Calculations on the point defect B(C) (site 1 of 3) in ordered Hf0.8Zr0.2C in R-3m (20% B doping) with PBE yield a lattice constant a of 3.304 Å, a cell parameter along the c axis of 41.03 Å, a mean distance between the dopant and its 6 nearest neighbours of 2.431 Å and a volume change per atom of 2.248 %.